Relaxed structures from a DFT study of In on B's site at the P core of the 30° Shockley partial in BP (F-43m)

They can include metastable forms and reference structures, such as a clean host or a free molecule. Learned potentials proposed many of the starting structures, and made any amorphous part.

The defect in the dipole's cell (B287InP288), relaxed in r2SCAN:
576
Lattice="17.1489 -15.7539 0.7958 16.2748 15.7539 -0.6512 0 0 12.8304" pbc="T T T"
P 10.006 7.543 -0.245
B 11.878 8.191 -0.155
B 22.996 8.177 -0.201
B 13.826 2.947 -0.053
P 13.775 4.911 -0.104
P 19.335 4.907 -0.084
B 15.627 5.56 -0.083
B 21.173 5.566 -0.127
P 15.606 7.521 -0.095
P 21.156 7.517 -0.138
B 17.457 8.167 -0.092
P 17.458 10.125 -0.07
P 11.892 10.167 -0.135
B 13.766 10.806 -0.076
B 19.304 10.765 -0.092
B 12.18 0.318 0.041
P 17.545 2.289 -0.016
B 19.378 2.948 -0.04
P 19.321 12.715 -0.046
P 13.811 12.773 -0.011
B 15.683 13.428 0.013
P 10.412 -0.364 0.094
B 17.624 0.326 0.063
B 10.385 -2.354 0.218
B 21.468 -2.277 0.212
B 8.594 -5.072 0.348
P 8.603 -3.176 0.327
P 23.418 -5.54 0.362
B 25.289 -4.858 0.45
P 25.291 -2.856 0.408
P 6.723 -5.644 0.458
B 4.883 -2.431 0.518
P 4.855 -0.486 0.503
B 27.207 -2.251 0.73
B 3.138 0.315 0.755
P 32.953 -0.338 0.928
B 31.141 0.335 0.973
P 3.372 2.302 0.969
B 5.268 3.004 1.041
P 27.362 -0.283 1.091
P 5.296 4.964 1.092
B 27.599 3.021 1.229
P 27.62 4.961 1.256
B 7.197 5.574 1.258
B 9.074 8.225 1.324
P 7.928 -0.672 1.406
P 9.156 2.249 1.432
P 25.768 2.393 1.411
P 10.972 4.914 1.425
B 23.936 5.602 1.372
P 23.926 7.54 1.376
B 11.012 2.939 1.486
B 22.142 2.965 1.504
P 16.561 4.905 1.531
P 22.106 4.922 1.464
B 12.832 5.567 1.48
B 18.406 5.558 1.52
P 12.816 7.538 1.465
P 18.385 7.516 1.509
B 14.678 8.182 1.505
B 20.232 8.167 1.479
P 14.687 10.149 1.529
P 20.229 10.121 1.495
B 16.548 10.795 1.546
B 20.405 0.333 1.641
P 14.766 2.288 1.578
P 20.317 2.296 1.564
B 16.608 2.944 1.577
P 16.586 12.761 1.605
B 18.447 13.409 1.597
P 13.039 -0.342 1.701
P 18.576 -0.328 1.671
P 24.073 -0.274 1.667
B 9.506 0.293 1.661
B 14.865 0.324 1.676
P 14.964 -13.435 1.757
B 16.821 -12.772 1.753
P 16.866 -10.807 1.81
B 18.727 -10.152 1.83
B 15.035 -7.53 1.842
P 15.022 -5.571 1.829
B 16.865 -4.912 1.821
P 11.294 -2.985 1.834
P 16.824 -2.949 1.772
B 13.117 -2.307 1.779
B 18.665 -2.29 1.772
B 13.186 -10.142 1.853
P 13.192 -8.188 1.869
P 18.744 -8.183 1.851
B 20.605 -7.525 1.892
P 20.599 -5.556 1.873
B 11.323 -4.944 1.877
B 22.461 -4.895 1.931
P 22.429 -2.924 1.864
B 7.691 -2.508 1.912
B 24.281 -2.23 1.923
P 24.356 -8.194 2.03
B 9.502 -7.575 1.963
P 9.496 -5.636 1.962
B 25.761 0.534 1.987
P 26.233 -5.541 2.097
B 5.801 -4.984 2.09
P 5.811 -3.032 2.112
B 28.117 -4.916 2.253
P 28.152 -2.946 2.321
B 30.053 -2.313 2.397
P 2.261 -0.354 2.379
B 0.444 0.326 2.421
In 6.072 0.343 2.402
P 30.237 -0.334 2.562
B 28.46 0.337 2.637
P 6.27 2.641 2.735
P 28.512 2.33 2.777
P 8.184 4.944 2.913
B 26.701 5.611 2.88
B 8.205 2.978 2.96
B 24.84 3.112 2.977
P 24.841 5.01 2.97
B 10.036 5.598 2.996
P 10.022 7.57 2.964
B 23.003 8.174 3.007
P 11.964 2.28 3.14
P 23.056 2.332 3.113
P 13.77 4.909 3.106
P 19.34 4.906 3.123
B 15.623 5.559 3.126
B 21.179 5.565 3.08
P 15.605 7.522 3.113
P 21.159 7.519 3.07
B 11.887 8.208 3.055
B 17.458 8.169 3.117
P 17.461 10.129 3.139
P 11.896 10.179 3.076
B 13.767 10.813 3.136
B 19.311 10.772 3.122
B 23.09 0.354 3.218
P 17.551 2.289 3.191
B 13.815 2.943 3.159
B 19.385 2.946 3.166
P 19.332 12.726 3.18
P 13.807 12.778 3.202
B 15.678 13.43 3.228
P 17.725 -13.441 3.346
P 15.812 -0.331 3.285
P 21.303 -0.315 3.28
B 12.081 0.316 3.298
B 17.642 0.326 3.267
B 14.072 -12.762 3.387
B 19.599 -12.779 3.374
P 14.102 -10.802 3.438
P 19.651 -10.808 3.435
B 15.95 -10.148 3.423
P 15.961 -8.185 3.442
B 17.813 -7.529 3.449
P 17.801 -5.565 3.434
B 14.092 -4.92 3.431
P 14.053 -2.959 3.386
P 19.611 -2.945 3.401
B 10.359 -2.335 3.441
B 15.886 -2.295 3.364
B 21.457 -2.277 3.423
P 10.251 -0.378 3.359
B 21.521 -10.149 3.502
P 10.43 -8.208 3.543
P 21.543 -8.176 3.514
B 12.268 -7.54 3.483
P 12.255 -5.587 3.471
B 19.653 -4.908 3.457
B 23.417 -7.528 3.603
P 23.42 -5.542 3.57
B 8.558 -4.975 3.582
P 8.547 -3.015 3.569
P 25.304 -2.869 3.609
P 6.719 -5.632 3.672
B 25.295 -4.864 3.656
B 4.902 -2.406 3.817
B 27.232 -2.264 3.92
B 25.796 0.53 3.874
B 3.139 0.33 4.035
P 4.854 -0.48 4.211
P 27.473 -0.297 4.189
P 32.932 -0.336 4.164
B 31.115 0.334 4.206
P 3.368 2.317 4.181
B 5.249 3.046 4.313
B 27.614 3.026 4.407
P 5.29 4.988 4.358
P 25.792 2.387 4.476
P 27.626 4.963 4.454
B 7.197 5.577 4.475
B 9.073 8.227 4.536
P 10.964 4.91 4.636
B 23.935 5.604 4.604
P 23.926 7.542 4.6
P 9.126 2.256 4.653
B 10.997 2.931 4.702
B 22.138 2.966 4.722
P 16.561 4.905 4.737
P 22.104 4.923 4.68
B 12.827 5.563 4.692
B 18.406 5.557 4.727
P 12.815 7.535 4.674
P 18.384 7.514 4.716
B 14.678 8.18 4.714
B 20.229 8.163 4.688
P 14.687 10.147 4.737
P 20.225 10.113 4.708
P 24.179 -0.269 4.764
P 14.768 2.288 4.783
P 20.314 2.296 4.78
B 16.609 2.944 4.782
B 16.548 10.795 4.754
P 16.582 12.761 4.814
B 18.434 13.422 4.808
P 13.05 -0.341 4.893
P 18.567 -0.328 4.895
B 14.871 0.324 4.871
B 20.389 0.332 4.871
P 14.959 -13.435 4.971
B 16.817 -12.771 4.966
P 16.865 -10.806 5.019
B 18.726 -10.149 5.04
B 15.036 -7.53 5.05
P 15.022 -5.571 5.037
B 16.865 -4.913 5.029
P 11.296 -2.984 5.037
P 16.823 -2.95 4.982
B 13.118 -2.307 4.982
B 18.663 -2.291 4.982
B 9.257 0.29 4.958
B 13.189 -10.14 5.057
P 13.193 -8.187 5.075
P 18.744 -8.181 5.059
B 20.606 -7.522 5.103
P 20.602 -5.552 5.081
B 11.324 -4.944 5.079
B 22.467 -4.89 5.138
P 22.441 -2.916 5.067
B 24.305 -2.223 5.114
P 24.356 -8.191 5.245
B 9.501 -7.573 5.159
P 9.496 -5.633 5.153
B 7.611 -2.433 5.243
P 26.231 -5.538 5.31
B 5.797 -5.011 5.311
P 5.793 -3.079 5.367
B 28.111 -4.91 5.467
P 28.142 -2.935 5.539
B 30.037 -2.306 5.612
P 2.216 -0.337 5.606
B 0.424 0.337 5.643
P 7.587 -0.537 5.664
B 5.869 0.311 5.667
P 30.151 -0.323 5.798
B 28.308 0.36 5.874
P 6.174 2.286 5.885
P 28.467 2.335 5.989
P 8.128 4.885 6.123
B 26.706 5.599 6.085
B 8.119 2.884 6.164
B 24.902 2.958 6.175
P 24.874 4.927 6.172
B 10.006 5.556 6.205
P 10.005 7.545 6.172
B 22.998 8.175 6.217
P 11.973 2.281 6.342
P 23.082 2.312 6.313
P 13.773 4.91 6.314
P 19.336 4.906 6.331
B 15.626 5.561 6.334
B 21.173 5.566 6.289
P 15.607 7.524 6.322
P 21.156 7.517 6.279
B 11.877 8.192 6.262
B 17.461 8.173 6.325
P 17.464 10.136 6.348
P 11.891 10.167 6.281
B 13.765 10.807 6.341
B 19.314 10.785 6.329
B 23.225 0.358 6.398
P 17.545 2.288 6.399
B 13.821 2.945 6.365
B 19.379 2.947 6.374
P 13.807 12.773 6.406
P 19.334 12.75 6.385
B 15.676 13.43 6.433
P 10.326 -0.366 6.539
P 15.796 -0.333 6.494
P 21.377 -0.317 6.467
B 12.124 0.315 6.476
B 17.624 0.325 6.478
P 17.724 -13.433 6.557
B 14.049 -12.769 6.598
B 19.599 -12.767 6.585
P 14.094 -10.806 6.646
P 19.648 -10.798 6.648
B 15.946 -10.15 6.631
P 15.96 -8.186 6.65
P 17.803 -5.565 6.642
B 14.088 -4.921 6.639
P 14.048 -2.959 6.593
P 19.618 -2.941 6.607
B 10.364 -2.345 6.641
B 15.881 -2.296 6.572
B 21.469 -2.278 6.627
B 21.514 -10.12 6.73
P 10.425 -8.208 6.747
P 21.538 -8.16 6.735
B 12.266 -7.543 6.69
B 17.813 -7.529 6.657
P 12.252 -5.587 6.678
B 19.656 -4.906 6.665
B 23.416 -7.523 6.816
P 23.418 -5.538 6.78
B 8.579 -5.034 6.781
P 8.577 -3.12 6.77
P 25.291 -2.856 6.824
P 6.723 -5.648 6.882
B 25.289 -4.857 6.867
B 4.901 -2.357 7.001
B 27.207 -2.251 7.146
P 4.946 -0.355 7.202
B 3.156 0.334 7.229
P 32.93 -0.335 7.362
B 31.126 0.337 7.398
P 3.356 2.315 7.392
P 27.36 -0.283 7.505
B 5.257 2.965 7.477
P 5.301 4.938 7.536
B 27.599 3.019 7.643
P 27.621 4.958 7.669
B 7.187 5.561 7.681
B 9.069 8.217 7.742
P 9.143 2.242 7.847
P 25.767 2.392 7.825
P 10.963 4.904 7.841
B 23.937 5.597 7.785
P 23.928 7.533 7.789
B 11.003 2.931 7.903
B 22.142 2.963 7.918
P 16.561 4.905 7.946
P 22.107 4.92 7.879
B 12.826 5.563 7.898
B 18.406 5.557 7.935
P 12.813 7.534 7.881
P 18.386 7.516 7.924
B 14.676 8.181 7.921
B 20.232 8.166 7.894
P 14.686 10.148 7.945
P 20.23 10.12 7.911
P 7.67 -0.548 8.019
P 14.766 2.287 7.992
P 20.318 2.295 7.978
B 16.608 2.943 7.991
B 16.547 10.798 7.962
P 16.582 12.765 8.022
B 18.438 13.423 8.015
P 13.031 -0.343 8.111
P 18.579 -0.328 8.083
P 24.072 -0.274 8.083
B 9.384 0.289 8.115
B 14.86 0.324 8.086
B 20.407 0.333 8.055
P 14.96 -13.433 8.176
B 16.816 -12.766 8.173
P 16.863 -10.803 8.228
P 15.023 -5.572 8.242
B 16.866 -4.913 8.235
P 11.291 -2.985 8.247
P 16.825 -2.95 8.186
B 13.115 -2.308 8.192
B 18.666 -2.29 8.186
B 13.186 -10.143 8.267
B 18.723 -10.147 8.25
P 13.192 -8.19 8.282
P 18.743 -8.179 8.269
B 15.036 -7.531 8.256
B 20.602 -7.516 8.317
P 20.597 -5.551 8.294
B 11.323 -4.945 8.29
B 22.46 -4.894 8.349
P 22.429 -2.923 8.28
B 24.281 -2.229 8.339
B 9.502 -7.576 8.373
P 9.496 -5.635 8.373
B 7.649 -2.449 8.366
B 25.758 0.535 8.402
P 24.352 -8.202 8.451
P 26.231 -5.545 8.515
B 5.801 -4.998 8.506
P 5.811 -3.055 8.541
B 28.113 -4.919 8.67
P 28.148 -2.948 8.738
B 6.028 0.292 8.723
B 30.047 -2.313 8.813
P 2.248 -0.342 8.807
B 0.431 0.333 8.847
P 30.222 -0.333 8.981
B 28.451 0.338 9.055
P 6.211 2.262 9.065
P 28.509 2.331 9.194
P 8.133 4.874 9.325
B 26.702 5.607 9.292
B 8.132 2.869 9.363
B 24.839 3.111 9.393
P 24.842 5.008 9.385
B 10.006 5.551 9.41
P 10.004 7.542 9.379
B 23.006 8.162 9.418
P 23.056 2.332 9.528
P 13.77 4.907 9.52
P 19.341 4.905 9.537
B 15.624 5.559 9.54
B 21.18 5.563 9.494
P 15.607 7.524 9.528
P 21.16 7.515 9.483
B 11.876 8.191 9.47
B 17.461 8.173 9.531
P 11.888 10.168 9.491
B 19.32 10.787 9.533
B 23.089 0.355 9.633
P 11.965 2.276 9.551
P 17.552 2.289 9.604
B 13.816 2.942 9.572
B 19.386 2.945 9.58
P 17.467 10.137 9.553
B 13.762 10.807 9.551
P 13.801 12.774 9.617
P 19.351 12.752 9.584
B 15.67 13.429 9.641
P 15.818 -0.332 9.693
P 21.302 -0.314 9.696
B 12.082 0.312 9.701
B 17.646 0.326 9.677
P 17.719 -13.436 9.765
B 14.068 -12.76 9.804
B 19.594 -12.772 9.795
B 15.947 -10.145 9.839
B 14.094 -4.922 9.844
P 14.056 -2.961 9.797
P 19.61 -2.942 9.817
B 15.888 -2.296 9.776
B 21.456 -2.275 9.839
P 10.252 -0.378 9.763
P 14.099 -10.801 9.854
P 19.647 -10.806 9.854
B 21.522 -10.158 9.92
P 15.96 -8.183 9.858
P 21.542 -8.18 9.933
B 12.269 -7.542 9.896
B 17.811 -7.527 9.866
P 12.259 -5.589 9.882
P 17.8 -5.563 9.85
B 19.651 -4.902 9.873
B 10.358 -2.339 9.852
P 10.432 -8.214 9.952
B 23.415 -7.531 10.021
P 23.419 -5.543 9.986
B 8.562 -4.986 9.987
P 8.55 -3.029 9.977
P 25.302 -2.87 10.025
P 6.724 -5.65 10.079
B 25.293 -4.866 10.072
B 4.937 -2.365 10.185
B 27.23 -2.265 10.336
P 5.086 -0.381 10.295
B 25.793 0.53 10.291
B 3.242 0.318 10.394
P 27.469 -0.298 10.607
P 32.914 -0.335 10.573
B 31.102 0.335 10.619
P 3.374 2.301 10.586
B 5.271 2.943 10.669
P 5.308 4.924 10.734
B 27.613 3.027 10.823
P 25.791 2.387 10.892
P 27.625 4.964 10.87
B 7.19 5.554 10.884
B 9.068 8.217 10.95
P 10.96 4.898 11.048
B 23.935 5.601 11.02
P 23.927 7.538 11.014
P 9.126 2.228 11.06
B 10.996 2.922 11.111
B 22.137 2.966 11.137
P 22.104 4.922 11.095
B 12.824 5.559 11.104
B 18.406 5.556 11.14
P 12.812 7.53 11.087
P 18.384 7.513 11.13
B 14.676 8.178 11.127
B 20.229 8.16 11.099
P 14.686 10.145 11.15
P 20.226 10.109 11.116
P 24.177 -0.268 11.18
P 14.772 2.288 11.195
P 20.314 2.296 11.195
B 16.611 2.944 11.195
P 16.562 4.905 11.151
B 16.547 10.794 11.166
P 16.584 12.759 11.221
B 18.438 13.417 11.211
P 13.073 -0.343 11.29
P 18.566 -0.327 11.31
B 14.886 0.324 11.275
B 20.389 0.333 11.287
P 14.955 -13.434 11.387
B 16.815 -12.768 11.382
P 16.862 -10.804 11.434
B 16.864 -4.912 11.444
P 11.305 -2.99 11.443
P 16.822 -2.95 11.397
B 13.126 -2.308 11.392
B 18.662 -2.289 11.398
B 9.314 0.273 11.366
B 13.188 -10.139 11.473
B 18.723 -10.148 11.455
P 13.193 -8.187 11.491
P 18.743 -8.18 11.475
B 15.035 -7.529 11.466
B 20.604 -7.518 11.514
P 15.021 -5.57 11.452
P 20.601 -5.55 11.494
B 11.329 -4.95 11.489
P 22.44 -2.915 11.483
B 24.304 -2.222 11.529
B 9.506 -7.585 11.566
P 9.505 -5.652 11.555
B 22.466 -4.889 11.552
B 7.634 -2.48 11.638
P 24.353 -8.206 11.656
P 26.228 -5.544 11.724
B 5.799 -5.021 11.703
P 5.802 -3.094 11.737
B 28.109 -4.915 11.881
B 5.936 0.28 11.929
P 28.141 -2.938 11.954
B 30.035 -2.308 12.027
P 7.657 -0.58 12.014
P 2.243 -0.341 11.968
B 0.44 0.333 12.014
P 30.148 -0.324 12.213
B 28.307 0.36 12.291
P 6.197 2.258 12.287
P 28.466 2.336 12.405
P 8.131 4.877 12.534
B 26.706 5.6 12.502
B 8.129 2.872 12.574
B 24.901 2.959 12.592
P 24.874 4.929 12.589
B 10.008 5.553 12.617
P 23.081 2.313 12.729
B 23.223 0.359 12.815
P 11.982 2.282 12.752
P 15.797 -0.333 12.909
P 21.375 -0.316 12.884
P 17.73 -13.438 12.964
B 14.049 -12.769 13.014
B 19.608 -12.777 12.994
B 15.945 -10.15 13.047
P 14.05 -2.959 13.009
P 19.616 -2.941 13.022
B 15.882 -2.296 12.987
P 14.093 -10.805 13.062
P 19.652 -10.806 13.055
B 21.519 -10.139 13.109
P 15.959 -8.186 13.066
P 21.541 -8.171 13.129
B 12.265 -7.542 13.106
B 17.812 -7.529 13.073
P 12.252 -5.587 13.094
P 17.802 -5.564 13.057
B 14.088 -4.92 13.055
B 19.655 -4.905 13.079
P 10.425 -8.208 13.164
B 23.416 -7.526 13.223
